DFT results

When a surface N atom (bonded to 3 H and Si; donating an H bond to I, donating an H bond to N; level with the adsorbate-free surface's top heavy atom) beside reacted HI (split into I (with no bond to the surface) and H (on N)) on (0001) face of beta-Si3N4 bearing 6.0 NH2 and 6.0 NH species per square nanometre (coverage 0.67 per nm²) is calculated with HSE06 ΔSCF on r2SCAN+rVV10 geometries (remark: its lab check passed, but had no case like this; other products may be lower), the N 1s core ionization energy (relative to the vacuum level of the surface with no adsorbate, calibrated using one experimental peak) is 404.06 eV and the N 1s CLS relative to the substrate component is 3.62 eV.